Simulation summary

formula; case; functional; remark; desorption energy of the gas-phase product [eV]
β-Si3N4(0001) with 6.0 NH2 and 6.0 NH per nm²; etch step (*N)2(*NH)SiBr + H2O(g) → (*N)2(*NH)Si(OH) + HBr(g) (H2O replacing Br), 1.50 nm² cell; RPBE//r2SCAN+rVV10; "not checked against measurements; a better way to the gas may need less"; 0.09